At the DFT (r2SCAN) level, aurostibite (gold diantimonide) shows a density of states within about 0.4 eV of the Fermi level of 0.402 states/eV per atom.
According to DFT-PBEsol, the point defect V_O^{×} (site 2 of 4) in niobium titanium oxide NbTi3O8 [P2/m] (24-atom cell) (remark: doubtful) has a density of states within about 0.4 eV of the Fermi level of 0.389 states/eV per atom.
According to WC, Al2InB3Sb6 [Cm] has a density of states within about 0.4 eV of the Fermi level of 0.098 states/eV per atom.
At the TPSS level, the point defect Al_Pb in lead germanide PbGe [F-43m] (25% Al) shows a density of states within about 0.4 eV of the Fermi level of 0.305 states/eV per atom.
At the DFT (LDA) level, the Al-Ag-Cu compound AlAgCu2 [P2/m] shows a density of states within about 0.4 eV of the Fermi level of 0.297 states/eV per atom.
According to optB88-vdW, Ge2Si5C5 [Cm] has a density of states within about 0.4 eV of the Fermi level of 0.134 states/eV per atom.
At the GFN1-xTB (tight binding) level, the point defect Ge_Si^{×} (3-fold site) in Si2CGe [P3m1] (36-atom cell) shows a density of states within about 0.4 eV of the Fermi level of 0.157 states/eV per atom.
According to DFT-PBE, Ag2As2S3Te3 [Cm] has a density of states within about 0.4 eV of the Fermi level of 0.306 states/eV per atom.